DFT results

| formula | space group | system | method | remark | substitution energy [eV] |
|---|---|---|---|---|---|
| α-WO₃ | P4/ncc, tetragonal | point defect Ir_W, substitution level 1/8 | r2SCAN+rVV10 | doubtful: it includes the strain energy of another functional's geometry | 7.66 |
| Al₂In₂N₃P | Pm, monoclinic | point defect C_N (site 1 of 3), substitution level 1/12 | r²SCAN | - | 2.19 |
| Zr4S5SeTe2 | Pm | Br substituting for S (site 5 of 5), 1 in 15 | HSE06+D3(BJ) | - | 0.35 |
| SnPd₅Si | P4/mmm, tetragonal | point defect Ge_Si, substitution level 1/4 | r²SCAN | - | 0.65 |